Simulation summary

Co3 Mo1 Nb3 in P6mm
functional: PET-OMat-S (machine-learned potential)
Hill shear modulus: 98.69 GPa
Hill-averaged Young's modulus: 253.1 GPa
max. Γ phonon freq. (computed cell): 342.0 cm-1
ΔE_mix vs. P6/mmm Mo₄Co₃ and P6/mmm Nb₄Co₃: -17.00 meV atom⁻¹
ν_VRH: 0.282
speed of sound (longitudinal, polycrystalline): 5.981 km s⁻¹

ordered Rb₀.₅K₀.₅BiO₂ (100) in C2, 13.1 Å film
functional: DFT (r2SCAN)
γ_surf: 0.46 J m⁻²